Simulation summary

formula, space group, method, shear modulus (VRH average) [GPa], aggregate Young's modulus Y (VRH) [GPa], c11 [GPa], c12 [GPa], c13 [GPa], c33 [GPa]
TaMoN, P3m1, SevenNet-l3i5 (machine-learned potential), 70.77, 195.3, 354.2, 191.8, 238.2, 439.0